First-principles data

Q: What does r2SCAN give for the (0001) face of hexagonal sodium antimonide (9.5 Å film)?
A: The IP is 2.91 eV.
As measured, Na3Sb (P63/mmc) has an ionisation energy of 3.1 eV (film, photoelectric threshold energy, photoemission threshold).

Task: estimate the LDA result for a freestanding sheet of 3R-molybdenum ditelluride (3 layers) (remark: doubtful).
Answer: IP 4.97 eV
Experimentally, MoTe2 (P63/mmc) has an ionisation energy of 4.9 eV ((0001) face, photoemission).

Task: estimate the PBEsol+D3(BJ) result for a freestanding sheet of Ga<sub>2</sub>TeSe (space group P3m1) (2 layers) (remark: doubtful).
Answer: IP 5.34 eV

Q: What does PBE give for the (110) face of PtSnS<sub>4</sub> (space group Imma) (10.2 Å film)?
A: The IP is 5.74 eV.

Task: estimate the PBE result for a sheet of Hf4Se3S5.
Answer: IP 5.83 eV

Q: What does PBE give for the (010) face of GaInS<sub>3</sub> (space group Cm) (7.6 Å film)?
A: The IP is 6.26 eV.

Q: What does r2SCAN give for the (001) face of cotunnite-type lead fluoride (3.8 Å film)?
A: The IP is 6.93 eV.

Q: What does LDA give for a freestanding sheet of WSe<sub>2</sub> (tungsten diselenide)?
A: The IP is 5.37 eV.

Q: What does optB86b-vdW give for the (11-20) face of Sn<sub>2</sub>SSe (space group R-3m) (4.1 Å film)?
A: The IP is 4.97 eV.

Q: What does PBEsol+D3 give for the (100) face of In<sub>3</sub>AsSb<sub>2</sub> (space group Imm2) (9.2 Å film)?
A: The IP is 4.61 eV.

Task: estimate the PBEsol result for the (11-20) surface of MgHg2S3 (space group P3m1) (6.2 Å film).
Answer: IP 5.74 eV

Task: estimate the rev-vdW-DF2 result for a sheet of MoSeTe (space group Cm) (2 layers) (remark: doubtful).
Answer: IP 5.07 eV